Simulation summary

At the PBEsol level, WTeO₆ (space group P2₁) (remark: doubtful) shows a mean nearest-neighbour (NN) spacing of 1.876 Å.
At the PBE level, Ti₅HfCN₅ (space group Cm) (+1% strain along [100], no Poisson relaxation) shows a mean nearest-neighbour (NN) spacing of 2.120 Å, a shortest Hf–X distance (X in the first shell) of 2.197 Å and a longest Hf–X distance (X = first-shell neighbor) of 2.229 Å.
At the r2SCAN level, calcite-type gallium orthoborate (+2.4% (0001) biaxial strain, out-of-plane dimension fixed) shows a mean nearest-neighbour (NN) spacing of 1.520 Å, a shortest Ga–X distance (X in the first shell) of 2.037 Å and a longest Ga–X distance (X = first-shell neighbor) of 2.037 Å.
According to PBE+D3(BJ), Zn₂SbBr (space group P3m1) (+3% strain along [11̄00], no Poisson relaxation) has a mean nearest-neighbour (NN) spacing of 2.591 Å, a shortest Br–X distance (X in the first shell) of 2.681 Å and a longest Br–X distance (X = first-shell neighbor) of 3.108 Å.
At the PBE level, CdZn₅S₃Se₃ (space group P3m1) (+0.75% shear, axes [11̄00] and [112̄0]) shows a mean nearest-neighbour (NN) spacing of 2.417 Å, a shortest Zn–X distance (X in the first shell) of 2.346 Å and a longest Zn–X distance (X = first-shell neighbor) of 2.480 Å.
At the r2SCAN level, ThGeSe (space group I4/mmm) (+2.4% strain along [100], no Poisson relaxation) shows a mean nearest-neighbour (NN) spacing of 3.014 Å, a shortest Th–X distance (X in the first shell) of 3.067 Å and a longest Th–X distance (X = first-shell neighbor) of 3.166 Å.
At the PBEsol level, PdHg (space group P4/mmm) (at the lattice parameters of PdZn) shows a mean nearest-neighbour (NN) spacing of 2.628 Å and an average distance from the Hg site to its 12 nearest neighbors of 2.707 Å.
According to PBEsol, PbCdSeTe (space group Amm2) (at the lattice parameters of HgCdSeTe) has a mean nearest-neighbour (NN) spacing of 2.750 Å and an average distance from the Pb site to its 5 nearest neighbors of 2.863 Å.
According to PBE, In₃ScO₆ (space group R3) (-3% (0001) biaxial strain, out-of-plane dimension fixed) has a mean nearest-neighbour (NN) spacing of 2.079 Å, a shortest Sc–X distance (X in the first shell) of 2.042 Å and a longest Sc–X distance (X = first-shell neighbor) of 2.174 Å.
At the PBE level, ScN (scandium(III) nitride) (space group Fm3̄m) (at the lattice parameters of TiN) shows a mean nearest-neighbour (NN) spacing of 2.125 Å and an average distance from the Sc site to its 6 nearest neighbors of 2.125 Å.
At the PBE level, NaCuO (space group I4/mmm) (-4.5% (100) biaxial strain, out-of-plane dimension fixed) shows a mean nearest-neighbour (NN) spacing of 1.981 Å, a shortest Cu–X distance (X in the first shell) of 1.832 Å and a longest Cu–X distance (X = first-shell neighbor) of 1.835 Å.
According to PBE+D3(BJ), As₂Te₃ (diarsenic tritelluride) (space group C2/m) (+1.6% strain along [100], no Poisson relaxation) has a mean nearest-neighbour (NN) spacing of 2.747 Å, a shortest Te–X distance (X in the first shell) of 2.680 Å and a longest Te–X distance (X = first-shell neighbor) of 3.138 Å.
According to LDA, La₂FeScO₆ (space group P4/mmm) (at the lattice parameters of La₂FeAlO₆) has a mean nearest-neighbour (NN) spacing of 2.002 Å and an average distance from the Sc site to its 6 nearest neighbors of 1.906 Å.
At the LDA level, SrCaHf2O6 (space group P4/mmm) (on the lattice of SrCaTi2O6) shows a mean nearest-neighbour (NN) spacing of 2.073 Å and an average distance from the Hf site to its 6 nearest neighbors of 1.916 Å.
According to PBE, ordered Ga₀.₂₅In₀.₇₅N (space group P3m1) (at the lattice parameters of GaY₃N₄) has a mean nearest-neighbour (NN) spacing of 2.150 Å and an average distance from the In site to its 4 nearest neighbors of 2.242 Å.
At the PBE level, ordered InTe₀.₇₅S₀.₂₅ (space group Cmmm) (+1.6% (001) biaxial strain, out-of-plane dimension fixed) shows a mean nearest-neighbour (NN) spacing of 2.962 Å, a shortest In–X distance (X in the first shell) of 2.535 Å and a longest In–X distance (X = first-shell neighbor) of 3.702 Å.
At the PBEsol level, PtNiGeSi (space group Pmn2₁) (+0.75% shear, axes [100] and [010]) shows a mean nearest-neighbour (NN) spacing of 2.365 Å, a shortest Si–X distance (X in the first shell) of 2.330 Å and a longest Si–X distance (X = first-shell neighbor) of 2.850 Å.
According to PBEsol, CoAg₂ (space group P3̄m1) (at the lattice parameters of CoCu₂) has a mean nearest-neighbour (NN) spacing of 2.458 Å and an average distance from the Ag site to its 12 nearest neighbors of 2.511 Å.
At the PBE level, Pt₆ZnSn (space group P4/mmm) (+2.4% strain along [001], no Poisson relaxation) shows a mean nearest-neighbour (NN) spacing of 2.798 Å, a shortest Sn–X distance (X in the first shell) of 2.824 Å and a longest Sn–X distance (X = first-shell neighbor) of 2.885 Å.
According to PBE, ZrAs (zirconium monoarsenide) (space group Fm3̄m) (+1.5% (001) biaxial strain, out-of-plane dimension fixed) has a mean nearest-neighbour (NN) spacing of 2.731 Å, a shortest Zr–X distance (X in the first shell) of 2.731 Å and a longest Zr–X distance (X = first-shell neighbor) of 2.772 Å.
According to PBE, a 2D form of ReTe₂ (rhenium ditelluride) (at the lattice parameters of WTe₂) has a mean nearest-neighbour (NN) spacing of 2.699 Å, a height difference Δz between the highest and lowest atoms of 3.502 Å and an average distance from the Re site to its 6 nearest neighbors of 2.699 Å.
At the PBE level, HfCo₂NiSi₄ (space group Pm) (at the lattice parameters of HfCo₂PdSi₄) shows a mean nearest-neighbour (NN) spacing of 2.379 Å and an average distance from the Ni site to its 13 nearest neighbors of 2.830 Å.
According to PBE, InAlO₃ (space group R3̄) (at the lattice parameters of GaAlO₃) has a mean nearest-neighbour (NN) spacing of 1.892 Å.
According to PBEsol, 2H-copper indium oxide (-3% (0001) biaxial strain, out-of-plane dimension fixed) has a mean nearest-neighbour (NN) spacing of 1.897 Å.
At the r2SCAN level, HfZr (space group P-6m2) (-4.5% biaxial strain in the (0001) plane, other dimensions held) shows a mean nearest-neighbour (NN) spacing of 3.073 Å, a shortest Zr–X distance (X in the first shell) of 3.073 Å and a longest Zr–X distance (X = first-shell neighbor) of 3.105 Å.
At the rVV10 level, ZrSn3Se8 (space group P-3m1) (+1.5% biaxial strain in the (0001) plane, other dimensions held) shows a mean nearest-neighbour (NN) spacing of 2.784 Å, a shortest Se–X distance (X in the first shell) of 2.756 Å and a longest Se–X distance (X = first-shell neighbor) of 2.794 Å.
According to r2SCAN, C15 LuAl₂ (at the lattice parameters of ScAl₂) has a mean nearest-neighbour (NN) spacing of 2.825 Å and an average distance from the Lu site to its 16 nearest neighbors of 3.168 Å.
According to rev-vdW-DF2, C (space group R-3m) (+1% uniaxial strain along [1-100], other dimensions held) has a mean nearest-neighbour (NN) spacing of 1.428 Å, a shortest C–X distance (X in the first shell) of 1.428 Å and a longest C–X distance (X = first-shell neighbor) of 1.436 Å.
At the PBE level, a 2D form of ordered WSe₁.₅Te₀.₅ (biaxially strained in plane by +0.8%) shows a mean nearest-neighbour (NN) spacing of 2.582 Å, a height difference Δz between the highest and lowest atoms of 3.546 Å, a shortest W–X distance (X in the first shell) of 2.546 Å and a longest W–X distance (X = first-shell neighbor) of 2.731 Å.
According to PBE+D3(BJ), ZrSiTe (space group P4/nmm) (+1% biaxial strain in the (100) plane, other dimensions held) has a mean nearest-neighbour (NN) spacing of 2.786 Å, a shortest Zr–X distance (X in the first shell) of 2.806 Å and a longest Zr–X distance (X = first-shell neighbor) of 2.912 Å.
At the PBEsol level, W₃Ge₂Si₄ (space group C2/m) (+3% shear, axes [001] and [010]) shows a mean nearest-neighbour (NN) spacing of 2.595 Å, a shortest Si–X distance (X in the first shell) of 2.582 Å and a longest Si–X distance (X = first-shell neighbor) of 2.701 Å.
At the PBE level, SrAuBi (space group P6₃/mmc) (+1% (101̄0) biaxial strain, out-of-plane dimension fixed) shows a mean nearest-neighbour (NN) spacing of 3.093 Å, a shortest Bi–X distance (X in the first shell) of 2.839 Å and a longest Bi–X distance (X = first-shell neighbor) of 2.843 Å.